Compound	Method	Remark	Result
amorphous Si40Al38B22 oxynitride with 17% N	r2SCAN+rVV10	a learned potential made the glass	harmonic specific heat at 100 K 0.250 J/(g K); harmonic specific heat at 150 K 0.413 J/(g K); harmonic specific heat at 200 K 0.555 J/(g K); harmonic specific heat at 250 K 0.676 J/(g K); harmonic specific heat at room temperature 0.776 J/(g K); harmonic specific heat at 400 K 0.928 J/(g K)
Si67N10H23 glass (density 2.330 g/cm³)	r²SCAN	a learned potential made the glass	dielectric constant κ (static) 13.584